DFT results

A neutral Sb interstitial in HSbS2 in P-1 (32-atom cell) was studied in r2SCAN+D3(BJ), where its theoretical widest band gap in the vicinity of the Fermi level equals 0.818 eV and its theoretical HOMO-LUMO gap equals 0.000 eV.